DFT results

compound; space group; system; functional; result
Ag3As2O8; P-1, #2; neutral O vacancy (site 4 of 4), simulation box of 26 atoms; DFT (r2SCAN); density of states N(E) averaged over approximately E_F ± 0.4 eV 0.292 states/eV per atom
Cd2Mg2SeTe3; C2, #5; neutral Mg antisite on the Cd site (next to 4 Te), simulation box of 32 atoms; DFT (r2SCAN); "mean outward displacement of first-shell atoms from the defect site -0.043 Å; maximum change in position of a host atom 0.043 Å"
Ga3IrSc3; C2/m, #12; Sn replacing Ga (next to 1 Ga and 3 Ir), sublattice concentration 1/18; DFT-PBEsol; density of states N(E) averaged over approximately E_F ± 0.4 eV 0.700 states/eV per atom
CaIrO8Ti2; Cmmm, #65; -; OFR2; density of states N(E) averaged over approximately E_F ± 0.4 eV 0.414 states/eV per atom